DFT results

Crystal  Symmetry  Case  Theory  Remark  Result  measured
copper germanium selenide  Cmc2_1  -  DFT-HSE06  -  calculated widest gap near the Fermi level 0.774 eV; calculated gap between filled and empty levels 0.774 eV  Cu2GeSe3 (Imm2): band gap = 0.78 eV (direct)
TaLaBa2O6  R-3  Au-for-Ta substitution, sublattice concentration 1/4  PBE0  -  calculated widest gap near the Fermi level 4.237 eV; calculated gap between filled and empty levels 4.237 eV  -
WSeTe  Pmmn  Bi-for-Se substitution, sublattice concentration 1/8  DFT-HSE06  -  calculated widest gap near the Fermi level 0.595 eV; calculated gap between filled and empty levels 0.000 eV  -
manganese monosulfide  I-4m2  -  DD-RSH-CAM  -  calculated widest gap near the Fermi level 3.524 eV; calculated gap between filled and empty levels 3.524 eV; largest spin moment on one atom 4.411 μB  MnS (α, Fm-3m): ordered moment = 5 μB (for Mn, low temperature, neutron diffraction)
Sn4Zr2S5ClSe6  Cm  far configuration  r²SCAN+D3(BJ)-ATM  -  calculated widest gap near the Fermi level 0.555 eV; calculated gap between filled and empty levels 0.000 eV  -
TaPO5  P4/nmm  -  r²SCAN+rVV10  -  calculated widest gap near the Fermi level 4.363 eV; calculated gap between filled and empty levels 4.363 eV  -
Zn8SSe7  P3m1  neutral vacancy on the Zn sublattice (site 3 of 8), calculated in a cell of 48 atoms  DD-RSH-CAM  doubtful: the cells may be in different spin or electronic states, so their differences needn't come from the stated change  calculated widest gap near the Fermi level 1.917 eV; net spin moment of the cell 0.500 μB; largest spin moment on one atom 0.104 μB  -
NaScIn2Cl6  R3  neutral Sc-on-In antisite (site 1 of 2), 30-atom cell  TASK  -  calculated widest gap near the Fermi level 2.388 eV; calculated gap between filled and empty levels 0.000 eV  -
Cs2As3  Fmmm  neutral F interstitial, 30-atom cell  DFT-HSE06  -  calculated widest gap near the Fermi level 0.994 eV; calculated gap between filled and empty levels 0.000 eV  -
FeMgLiO3  C2  -  GW (G₀W₀@r²SCAN)  -  calculated widest gap near the Fermi level 3.433 eV; calculated gap between filled and empty levels 3.433 eV  -
Sn3TiS6Se2  C2  I-for-Se substitution, sublattice concentration 1/4  DFT-PBEsol  -  calculated widest gap near the Fermi level 0.217 eV; calculated gap between filled and empty levels 0.000 eV  -
Sn2ZnCdRb4  C2/m  -  SCAN+rVV10  -  calculated widest gap near the Fermi level 0.425 eV; calculated gap between filled and empty levels 0.425 eV  -